Computed values

Calculations on monoclinic CuMnO2 (-1.5% axial strain in the [010] direction) with SevenNet-l3i5 (machine-learned potential) yield an energy difference ΔE with respect to the unstrained lattice of 1.325 meV/atom and a uniaxial stress σ (positive in tension) of -2.353 GPa.
With GFN1-xTB (tight binding), we obtain for NbW2MoSe8 (Pmm2) a G_Hill of 28.75 GPa, a polycrystalline Young's modulus (Hill) of 72.52 GPa and a VRH Poisson's ratio of 0.261.
With PBE+D3(BJ), we obtain for HfPtS4 (P2/m) (-1.5% uniaxial strain along [001]) a cell parameter a of 5.660 Å, a unit cell dimension b of 3.598 Å, a c-axis length of 5.774 Å, a volumetric mass density of 7.095 g/cm3, an average nearest-neighbour interatomic distance of 2.440 Å and a minimum first-shell coordination distance d_min of Pt of 2.416 Å.
With PBE, we obtain for ordered Ba0.5Sr0.5TiO3 (R3m) (-2% equibiaxial strain in (0001)) an energy difference ΔE with respect to the unstrained lattice of 10.70 meV/atom and an average in-plane stress (σxx + σyy)/2 (tensile > 0) of -6.763 GPa.
Calculations on W3GeSi5 (Cm) (-1.5% axial strain in the [010] direction) with PBEsol (remark: doubtful) yield a D(E) averaged from about 0.2 eV below to about 0.2 eV above EF of 0.105 states/eV per atom.
With PET-OMat-S (machine-learned potential), we obtain for Zn2Sb (P4/nmm) a volume of 19.8 Å3/atom.
Calculations on Nd2CuO4 (I4/mmm) (+0.75% axial strain in the [001] direction) with MACE-MPA-0 (machine-learned potential) yield an energy difference ΔE with respect to the unstrained lattice of 0.447 meV/atom and a uniaxial stress σ (positive in tension) of 1.366 GPa.
With SCAN, we obtain for MnCoAgSn (F-43m) (+1.6% axial strain in the [111] direction) (remark: doubtful) an energy difference ΔE with respect to the unstrained lattice of 1.759 meV/atom and a uniaxial stress σ (positive in tension) of 2.388 GPa.
Calculations on ordered Mg0.375Zn0.625O (P3m1) (under uniaxial strain of +3% in the [1-100] direction, other dimensions fixed) with PBE yield a hole effective mass (harmonic mean over directions) of 0.845 m_e, an energy difference ΔE with respect to the unstrained lattice of 6.342 meV/atom and a uniaxial stress σ (positive in tension) of 5.386 GPa.
With MACE-MPA-0+D3(BJ) (machine-learned potential), we obtain for Ga4Te2SeS (P3m1) a lowest optical phonon frequency at Γ (imaginary shown as negative) of 22.74 cm^-1.
With HSE06, we obtain for PrSc3B4O12 (R32) a net magnetic moment μ of 0.10 μ_B/atom.
Calculations on a sheet of In2GaSb3S9 with PW91 (remark: doubtful) yield a conduction band minimum below the vacuum level of 4.86 eV.